| formula | space group | system | measured | functional | remark | result |
|---|---|---|---|---|---|---|
| HfMoS<sub>8</sub>Sn<sub>2</sub> | C2/m | - | - | PBEsol | - | volume 22.3 Å³ per atom |
| GdZnSi | P-6m2 | - | - | r2SCAN | - | density of states within about 0.2 eV of the Fermi level 0.381 states/eV per atom; mean Fermi velocity 5.326 10⁵ m/s; spin polarisation near the Fermi level -17.30 %; shear modulus (Hill average) 69.40 GPa; Young's modulus (Hill average) 165.4 GPa; elastic constant C11 209.5 GPa |
| AgPS | Pnma | +4.5% shear strain between [010] and [100] | - | PBEsol | - | density of states within about 0.4 eV of the Fermi level 0.069 states/eV per atom; energy relative to the unstrained cell 0.898 meV/atom; shear stress 0.323 GPa |
| Co<sub>3</sub>Pt<sub>2</sub> | P-3m1 | - | - | SevenNet-0 (machine-learned potential) | - | volume 15.0 Å³ per atom |
| V8N | P42/mnm | - | - | HSE06 | - | energy of formation -0.41 eV per atom |
| post-perovskite MgO<sub>3</sub>Si | - | - | MgO3Si (enstatite, Pbca): band gap = 8.8 eV (300 K, normal-incidence specular reflectance) | DD-r²SCANH | - | theoretical smallest direct gap 8.911 eV; median energy of the optical transitions 17.56 eV |
| zeta′-Au<sub>5</sub>Sn | - | +1.5% shear strain between [0001] and [1-100] | - | PBEsol+D3 | - | density of states within about 0.2 eV of the Fermi level 0.280 states/eV per atom |
| RuNi2Cu5 | C2/m | - | - | MACE-MPA-0 (machine-learned potential) | - | shear modulus (Hill average) 60.18 GPa; Young's modulus (Hill average) 160.3 GPa; Poisson's ratio (Hill average) 0.332; longitudinal speed of sound in a polycrystal 5.081 km/s; transverse speed of sound in a polycrystal 2.548 km/s; elastic Debye temperature 371.6 K |
| CoGeNi<sub>3</sub>Pt | P3m1 | - | - | PBEsol | - | density 11.87 g/cm³; mean distance to the nearest neighbour 2.385 Å; lattice constant a 4.019 Å; lattice constant c 5.028 Å; mean distance from the Pt site to its 11 nearest neighbours 2.607 Å |
| C<sub>8</sub>H<sub>5</sub>IN<sub>2</sub>O<sub>6</sub> | P-1 | - | - | rVV10 | doubtful | hole mass (harmonic mean over directions) 7.370 m_e |
| MnWCaP2 | I-4m2 | +1% uniaxial strain along [100] | - | r2SCAN | - | density of states within about 0.2 eV of the Fermi level 0.527 states/eV per atom; spin polarisation near the Fermi level 2.59 %; largest spin moment on one atom 3.196 μB |
| C<sub>14</sub>H<sub>12</sub>O<sub>8</sub>S<sub>4</sub> | P-1 | +3.6% uniaxial strain along [100], other dimensions held | - | r²SCAN+D3(BJ) | - | mean distance to the nearest neighbour 1.250 Å; shortest distance from H to its first shell of neighbours 1.086 Å; longest distance from H to its first shell of neighbours 1.090 Å |